First-principles data

1. baddeleyite-type HfO₂, Rh interstitial defect, net spin 0 μB at charge +3 and 1 μB at charge +2: HISS (remark: a lower electronic state was found; an unsure charge correction; such values missed their lab check) luminescence band width at 0 K for capture of an electron by the defect with charge +3 0.70 eV